{"compound": "bond scission of adsorbed SiH2Cl that gives SiHCl* and H* on molybdenum (321)", "method": "harmonic transition-state theory on rev-vdW-DF2", "remark": "this method missed its lab check on barriers", "decadic logarithm of the forward rate coefficient in s⁻¹ at 200 °C": 12.6, "decadic logarithm of the forward rate coefficient in s⁻¹ at 300 °C": 12.7, "decadic logarithm of the forward rate coefficient in s⁻¹ at 400 °C": 12.9, "lg(k_rev/s⁻¹) at 300 °C, site-normalised, unit coverages": 8.8}